Calculated properties

clean monoclinic HfO2(001) slab, C atom (bonded to 3 H and Si; one of 3 alike) of intact adsorbed SiMe4, coverage 0.95 per nm² by r2SCAN on r2SCAN+rVV10 geometries (remark: the surface is metastable, as it has a lower form) => Bader charge of C (ground state) -0.70 e, Bader charge of C (with the core hole, counting its charge) -1.36 e, adsorbate's gain of Bader electrons with the core hole (which overstates the charge transfer) 0.07, range of the initial-state C 1s shifts over the like atoms (highest less lowest) 0.16 eV
reaction Ru(EtCp)(dmpd)* → Ru(dmpd)* + (EtCp)* on Ru(10-15) precovered with 1.2 (EtCp) per nm², 1.69 nm² cell, dmpd: 2,4-dimethylpentadienyl by optB88-vdW//rev-vdW-DF2 (remark: the same calculation in rev-vdW-DF2 missed its lab check on clean surfaces' barriers; the barrier may be far too high, as the path may not begin at the reactant's lowest pose; the saddle is mainly another motion than the bond's breaking; the clean surface's value is doubtful; it binds differently on the clean surface) => energy of the transition state less that on the clean surface, both relative to the gas 1.54 eV
CH2N* → HCN* + H* on Si-terminated Mo3Si(110) with 17.7 Si/nm² preadsorbed, 1.35 nm² cell by rev-vdW-DF2 (remark: the surface itself rearranges; the search may have missed a lower arrangement of the layer) => C-H distance in the transition state (breaking bond) 1.60 Å, magnitude of the transition state's imaginary frequency (rigid slab) 843 cm-1, net Bader charge on the adsorbate in the transition state -1.81 e, zero-point correction to the forward barrier -0.21 eV
the reaction CN* → C* + N* on Co/Si-terminated CoSi2(110) by optB88-vdW//rev-vdW-DF2 (remark: the same calculation in rev-vdW-DF2 missed its lab check) => activation barrier from the adsorbed reactant 1.26 eV
isolated Co adatom on 2 ML of pseudomorphic Pd on Mo(110) by r2SCAN+rVV10 (remark: not checked against measurements; probably depends on the cell's size; the added element's arrangement is assumed) => hopping diffusion barrier in the easiest direction 0.640 eV, barrier for exchange with a surface atom 0.678 eV
second transition state in the aqueous cleavage of the B-O bond of B(OH)2-OSi(OH)3 (a cluster model of borosilicate glass) by H3PO4, 1 further explicit water, etchant at 1 mol/L, associative path; at this point: B-O breaks and H transfer by ωB97M-V/SMD//B3LYP-D4 => B-O Wiberg bond order (bond to the leaving group) 0.55, intrinsic atomic orbital charge on the central B 0.89 e, intrinsic atomic orbital charge on the leaving O -0.83 e
Si, Na_i-Pt_Si associate, charge 0, spin 1/2, about C1 symmetry, nucleus: Pt with 4 Si at 2.32 to 2.38 Å and 1 Na at 2.67 Å, part of the defect and with the most spin by HSE06 (remark: transition-metal guests' couplings missed their lab check; the ground state is unsure; the orbital term is left out, and may be large) => axial ¹⁹⁵Pt hyperfine coupling b (A∥ = a + 2b) 244 MHz
Ta at the Σ7 (321)[-111] symmetric tilt grain boundary in fcc Cu, substituting for Cu 3.4 Å from the boundary plane, one solute atom per 0.96 nm² by r2SCAN (remark: this method missed its lab check) => segregation energy from a substitutional site in bulk Cu (negative if bound) -0.34 eV
tetragonal TiPbO3 (P4mm), Pd_Pb by DD-RSH-CAM (remark: this charge state isn't settled) => distance from the Pd atom to its nearest neighbour, O (charge 0) 1.98 Å, displacement of the Pd atom from the lattice site (charge 0) 1.37 Å, distance from the Pd atom to its nearest neighbour, O (charge -1) 2.14 Å, displacement of the Pd atom from the lattice site (charge -1) 1.28 Å, distance from the Pd atom to its nearest neighbour, O (charge -2) 2.17 Å, displacement of the Pd atom from the lattice site (charge -2) 1.42 Å
cubic BN (F-43m), boron-site zinc, net spin 2 μB at charge +1 and 1 μB at charge 0 by HISS => mass-weighted displacement ΔQ between the charge states (+1/0) 0.63 amu^½ Å, largest displacement of an atom between the charge states (+1/0) 0.05 Å
reactant complex of the gas-phase protolysis TaHCp2Cl2 + HCl → TaCp2Cl3 + H2, singlet by ωB97X-D3(BJ) => Ta-H distance (bond that the reaction breaks) 1.71 Å, Ta-H Mayer bond order (bond that the reaction breaks) 0.83, H-Cl distance (bond that the reaction breaks) 1.31 Å, H-Cl Mayer bond order (bond that the reaction breaks) 0.88, Ta-Cl distance (bond that the reaction forms) 4.39 Å, Ta-Cl Mayer bond order (bond that the reaction forms) 0.03
an extra Rh atom in amorphous Hf2Si2O5N2, charge 0, mean over cells' lowest sites by DD-PBE0 on r2SCAN geometries (remark: not checked against measurements; a learned potential made the glass) => solution energy (against a free Rh atom) -2.56 eV
one S atom on free-standing graphene with a trivacancy, at the transition state for passing through by RPBE-D3(0) on r2SCAN+rVV10 geometries (remark: bonds of the sheet break open; the top is a crossing of two spin states, not a saddle) => net spin moment 2 μB
Ge(100) 2×1 with both atoms of every dimer bearing one H, etch step (*Ge)2(*GeH)GeCl + Cl(g) → (*Ge)2GeCl2 + *GeH• (Cl• breaking the Ge-Ge dimer bond), 1.28 nm² cell by r2SCAN+rVV10 (remark: this method missed its lab check on barriers; a barrierless path may exist; a lower path may exist; its electronic state is in doubt; semilocal DFT tends to lower or remove radicals' barriers; the etchant has already bound at the start; the saddle covers only part of the step; the saddle may be that of another motion) => reverse barrier 0.42 eV
aqueous-phase scission of the germanium–oxygen bond in Ge(OGeH3)(OH)2-OGeH3 (a molecular model for GeO2) by the HF2⁻ ion, 3 further explicit waters, etchant at 1 mol/L, associative path by ωB97M-V/SMD//B3LYP-D4 (remark: this method missed its lab check; the change with temperature is unreliable) => Gibbs energy barrier at 80 °C (largest rise from the reactants or any minimum reached first) 41.6 kJ/mol, log10 of the Eyring rate per bond in s⁻¹ (80 °C, 1 mol/L of etchant) 6.7
oxygen vacancy in amorphous Sn–Zn–O (Sn:Zn = 1:1) by HSE06 (relaxed in HSE06) (remark: a learned potential made the glass; not checked against measurements) => standard deviation over sites of the lowest single-hop barrier (charge +2, the vacancy moves) 0.28 eV
AbbA-BccB-AbbA-BccB-AbbA-stacked 5-layer GaSe, sites lettered from the bottom, anions in capitals by rev-vdW-DF2 (remark: not checked against measurements; sensitive to the choice of valence shells) => interlayer binding energy (per interface) 15.65 meV/Å²
amorphous SiO2 surface carrying 4.1 × 10¹⁴ OH/cm², band of the Si-O stretch of OH bonded to Si (mixed with the bend of OH bonded to Si; motion of the slab's own bonds; the higher in wavenumber of 2 such; 2 modes per cell) at the reacting site before the step O-H* + (O)2MoCl3* → (O)3MoCl2* + HCl (earlier: MoCl5 binds at O-H and loses Cl as HCl, then the grafted group loses Cl as HCl to another O-H), 1.5 nm² cell by rev-vdW-DF2 (remark: one small patch, and a learned potential made the glass) => mean length of the stretching bonds 1.643 Å
ScAl3 (Pm-3m), random substitution of scandium by titanium, 5.8 per 100 lattice sites, or 23% of the Sc sites by PBEsol => typical distance from Ti to the nearest Ti 4.05 Å, typical distance from Ti to the nearest Sc 4.03 Å, typical distance from Ti to the nearest Al 2.81 Å, typical distance from Sc to the nearest Sc 4.02 Å, typical distance from Sc to the nearest Al 2.85 Å, typical distance from Al to the nearest Al 2.83 Å
near-interface Si dangling bond (back bonds to two Si, one O) with S added, HfO2/SiO2 on Si(001), 0.6 Å into the Si from interface 1, the upper (001) face of Si against SiO2 by HSE06 (remark: one site in one model; the site was built around H, so may be tight; a lower structure may be missing; not checked against measurements) => passivation reaction energy (negative if exothermic) exchanging atoms with orthorhombic S8 (Fermi level at mid-gap of Si) -0.72 eV, passivation reaction energy (negative if exothermic) from H2S, releasing H2 (Fermi level at mid-gap of Si) -0.29 eV
isolated aluminum adatom on the (111) surface of rhodium subjected to 3% tensile biaxial strain by transition-state theory on RPBE with PBEsol's prefactor (remark: not checked against measurements; the program warned about an electronic state) => rate per path of hopping in the easiest direction (25 °C) 7.5e+08 s⁻¹, rate per path of hopping in the easiest direction (100 °C) 4.3e+09 s⁻¹, rate per path of hopping in the easiest direction (250 °C) 3.2e+10 s⁻¹, rate per path of hopping in the easiest direction (400 °C) 9.5e+10 s⁻¹
monoclinic ZrO2 (P2_1/c), O_i-Nb_Zr associate, charge -2, spin 1/2, about C1 symmetry by HSE06 => net spin on all the Nb atoms 0.78 electrons, net spin on all the O atoms 0.18 electrons, net spin on all the Zr atoms 0.04 electrons
wurtzite GaN (P63mc), In on Ga's site next to Mg on Ga's site, charge 0, spin 1/2, about C1 symmetry, nucleus: N with 3 Ga at 1.91 Å and 1 Mg at 2.05 Å, with the most spin by r2SCAN on HSE06 geometries (remark: may not be the lowest state of this charge; the cell is far too small for this state; sensitive to the k-mesh; in a test radical the isotropic part was over 25% off the all-electron value) => isotropic ¹⁴N hyperfine coupling a 3.21 MHz, axial ¹⁴N hyperfine coupling b (A∥ = a + 2b) 3.04 MHz
tetragonal rutile SnO2, Ga_Sn-Al_Sn associate, charge -1, spin 1/2, about Cs symmetry, nucleus: O with 1 Al at 2.09 Å, 1 Sn at 2.19 Å and 1 Ga at 2.23 Å, with the most spin by HSE06 => principal ¹⁷O hyperfine value (smallest in size) 79.3 MHz, principal ¹⁷O hyperfine value (middle in size) 81.7 MHz, principal ¹⁷O hyperfine value (largest in size) -319 MHz, core-polarization part of the isotropic ¹⁷O hyperfine coupling 115 MHz
amorphous In-Ga-Zn-O (In:Ga:Zn = 1:2:1), Ga atom (bonded to 4 O; 3.65 Å from the defect) at an O vacancy (charge 0; the missing O was bonded to 1 In, 1 Ga and 1 Zn; nearest metals Ga at 1.6 Å, Zn at 1.8 Å, In at 2.5 Å, Zn at 3.2 Å and Ga at 3.3 Å) by HSE06 on r2SCAN geometries (remark: such values missed their lab check; a learned potential made the glass) => quadrupole coupling C_Q of ⁷¹Ga -23.3 MHz
an antiparallel bilayer of MgBr2 on HfSe2 sliding from AbC AcB to AbC BaC stacking, sites lettered from the bottom, anions in capitals, strained to a common lattice by r2SCAN+rVV10 (remark: not checked against measurements) => sliding barrier (out of AbC AcB stacking) 15.03 meV per unit cell, sliding barrier per area (out of AbC AcB stacking) 1.218 meV/Å², sliding barrier (out of AbC BaC stacking) 8.57 meV per unit cell, peak interlayer shear stress (out of AbC AcB stacking) 262 MPa
gaseous SnMe2(NH2)2, name: diamidodimethyltin by G0W0@ωB97X-D3(BJ)//ωB97X-D3(BJ) (remark: not checked against measurements) => binding energy of occupied level 2 (counted from the highest, with levels of like energy grouped) 10.2 eV, binding energy of occupied level 3 (counted from the highest, with levels of like energy grouped) 10.5 eV, binding energy of occupied level 4 (counted from the highest, with levels of like energy grouped) 11.0 eV, binding energy of occupied level 5 (counted from the highest, with levels of like energy grouped) 12.8 eV, binding energy of occupied level 6 (counted from the highest, with levels of like energy grouped) 14.2 eV, binding energy of occupied level 7 (counted from the highest, with levels of like energy grouped) 14.4 eV
amorphous In-Ga-Zn oxide (In:Ga:Zn = 1:4:1), O atom (neighbours Ga at 1.82 Å (which has 4 O), In at 2.11 Å (5 O), In at 2.35 Å (5 O); 2.78 Å from the defect) at interstitial H (charge -1; as H on metal; nearest metals Ga at 1.6 Å, Ga at 2.1 Å, In at 3.1 Å, Ga at 3.3 Å and Ga at 3.4 Å) by LAK ΔSCF on r2SCAN geometries (remark: not checked against measurements; a learned potential made the glass; usually not the lowest form at this charge; includes a lasting rearrangement of the glass; without the cell's charged background, about 0.2 eV higher per unit of positive charge) => core-level O 1s binding-energy shift (relative to its element's mean in the defect-free film) -0.50 eV
reaction Si3H8* → SiH3SiHSiH3* + H* on Si-terminated PtSi(011) (axes b < a < c) precovered with 5.1 F per nm², 1.58 nm² cell by optB88-vdW//rev-vdW-DF2 (remark: the same calculation in rev-vdW-DF2 missed its lab check on clean surfaces' barriers) => reverse activation barrier from the separately adsorbed products 0.35 eV
Pd2Si (P-62m), Fe2P-type structure, in shear on (0001) along [-12-10], other stresses relaxed by r2SCAN => shear modulus (at small strain) 104 GPa
diamond-structure Ge (Fd-3m) in which O replaces 1.56% of the atoms (N_O = 6.8×10²⁰ cm⁻³), periodic array of neutral dopants, at the undoped r2SCAN lattice, site symmetry mm2, no spin-orbit coupling, conduction band edge taken at L by TASK on r2SCAN geometries (remark: not checked against measurements; another form is close in energy, and other methods may prefer it; its carriers are neither clearly free nor bound; the valence band edge is ill-defined) => shift on doping of the fourth-lowest level into which the valence band edge splits 0.479 eV, spectral weight of the fourth-lowest level into which the valence band edge splits 18 %
clean InSb (110), reaction H2O(g) → OH* + H* (dissociative adsorption; OH goes to the In atom and H to the Sb atom) at two bonded surface atoms (bare In and bare Sb), 1.80 nm² cell by r2SCAN+rVV10 (remark: not checked against measurements) => adsorption energy before reaction (negative if bound) -0.76 eV, reaction energy (from the separated reactants to the product) 0.38 eV